{"compound": "LiPd2PtB", "space_group": "P-62m", "method": "r2SCAN meta-GGA", "density [g/cm³]": 10.37, "energy above competing phases [meV/atom]": 3, "cohesive energy [eV/atom]": 4.76, "states at Fermi level [per eV per atom]": 0.25}
{"compound": "Li3Al2", "space_group": "R-3m", "method": "r2SCAN meta-GGA", "net moment [μB per atom]": 0.00}
{"compound": "(010)-oriented NaPb4S5 surface", "space_group": "Immm", "method": "r2SCAN+rVV10", "surface energy [J/m²]": 0.38}
{"compound": "MgMo2O4", "space_group": "Fd-3m", "method": "r2SCAN+U", "remark": "without scattering by spins", "lattice thermal conductivity along a at 300 K by the Boltzmann equation in r2SCAN+U [W/(m K)]": 30.79, "lattice thermal conductivity along b at 300 K by the Boltzmann equation in r2SCAN+U [W/(m K)]": 30.79, "lattice thermal conductivity along c at 300 K by the Boltzmann equation in r2SCAN+U [W/(m K)]": 30.79, "lattice thermal conductivity in its best direction at 300 K by the Boltzmann equation in r2SCAN+U [W/(m K)]": 30.79, "mean lattice thermal conductivity with one isotope of each element at 300 K by the Boltzmann equation in r2SCAN+U [W/(m K)]": 33.30}
{"compound": "Hf2Se", "space_group": "P6_3/mmc", "method": "r2SCAN+rVV10", "ratio of the second-greatest to the greatest of the three principal plasma energies": 1, "share of sunlight that a flat surface absorbs [%]": 55, "transmittance of daylight through a film 10 nm thick [%]": 24, "plasmonic quality −ε1/ε2 at 633 nm": 0.00, "reflectance at 633 nm [%]": 45, "contrast of the reflectance between polarisations at 633 nm [points]": 9}
{"compound": "Ca2FeAlPO3", "space_group": "P4/nmm", "method": "r2SCAN+U, with PBEsol+U's ε∞", "static permittivity": 22.2}
{"compound": "Ho4As3S", "space_group": "I4/mmm", "method": "r2SCAN meta-GGA", "resistivity at 300 K of a square wire 8 nm wide in r2SCAN, with any correction for spin-orbit coupling [μΩ cm]": 37.5, "Drude lifetime of the electrons at 300 K [fs]": 17.6, "phonon-limited resistivity at 77 K by Ziman's formula in r2SCAN, with any correction for spin-orbit coupling [μΩ cm]": 2.84, "plasma energy in r2SCAN [eV]": 3.92, "rise of the phonon-limited resistivity with temperature at 300 K in r2SCAN, with any correction for spin-orbit coupling [% per K]": 0.362, "ratio of the highest to the lowest resistivity by direction in r2SCAN, with any correction for spin-orbit coupling": 1.06}
{"compound": "YbMgGe", "space_group": "Pnma", "method": "r2SCAN meta-GGA", "shear modulus [GPa]": 42, "Young's modulus [GPa]": 101}
{"compound": "Sc2GaV2O8", "space_group": "C2/m", "method": "r2SCAN meta-GGA", "density [g/cm³]": 4.59, "cohesive energy [eV/atom]": 6.30}
{"compound": "wolframite-type ScTaO4", "system": "temperature: 300, mass of: Ta, mass: 32.0", "method": "Boltzmann equation in r2SCAN, with Ta's mass set to 32", "mean lattice thermal conductivity at 300 K by the Boltzmann equation in r2SCAN, with one element's mass changed [W/(m K)]": 11.31, "lattice thermal conductivity in its best direction at 300 K by the Boltzmann equation in r2SCAN, with one element's mass changed [W/(m K)]": 13.73, "lattice thermal conductivity in its worst direction at 300 K by the Boltzmann equation in r2SCAN, with one element's mass changed [W/(m K)]": 8.72, "ratio of the best direction's lattice thermal conductivity to the worst's at 300 K by the Boltzmann equation in r2SCAN, with one element's mass changed": 1.58, "mean lattice thermal conductivity with one isotope of each element at 300 K by the Boltzmann equation in r2SCAN, with one element's mass changed [W/(m K)]": 11.32, "mean width of the phonons, as a share of their frequency, at 300 K by the Boltzmann equation in r2SCAN, with one element's mass changed [%]": 1.39}
{"compound": "HgZnSn2Sb4", "space_group": "I-4", "method": "r2SCAN+rVV10", "density [g/cm³]": 6.30, "energy above competing phases [meV/atom]": 26, "cohesive energy [eV/atom]": 2.59, "states at Fermi level [per eV per atom]": 0.003}
{"compound": "HfGeTe3", "space_group": "Pnma", "method": "r2SCAN+rVV10", "remark": "with spin-orbit coupling", "energy above competing phases [meV/atom]": 43}
{"compound": "BaHgO2", "space_group": "R-3m", "method": "r2SCAN meta-GGA", "calculated least direct gap [eV]": 3.08}
{"compound": "MgCrSi4O10", "space_group": "P4/ncc", "method": "r2SCAN+U", "remark": "the magnetic order is undecided", "net moment [μB per atom]": 0.00}
{"compound": "Zn3BeS4", "space_group": "I-42m", "system": "temperature: 300, grain: 20, mass of: Be, mass: 65.4", "method": "Boltzmann equation in r2SCAN, with Be's mass set to 65.4", "share of the lattice thermal conductivity that is tunnelling between modes at 300 K by the Boltzmann equation in r2SCAN, with one element's mass changed [%]": 0.66, "share of the heat-carrying phonons' scattering that is by four-phonon collisions at 300 K by the Boltzmann equation in r2SCAN, with one element's mass changed [%]": 12.0, "free path beyond which half of the heat is carried at 300 K by the Boltzmann equation in r2SCAN, with one element's mass changed [nm]": 278.2, "lattice thermal conductivity along a at 300 K by the Boltzmann equation in r2SCAN, with one element's mass changed [W/(m K)]": 26.99, "lattice thermal conductivity along b at 300 K by the Boltzmann equation in r2SCAN, with one element's mass changed [W/(m K)]": 26.99, "lattice thermal conductivity along c at 300 K by the Boltzmann equation in r2SCAN, with one element's mass changed [W/(m K)]": 27.87}
{"compound": "InSb2Te4", "space_group": "R-3m", "method": "r2SCAN+rVV10, from the Fermi surface", "mean plasma frequency [eV]": 2.86}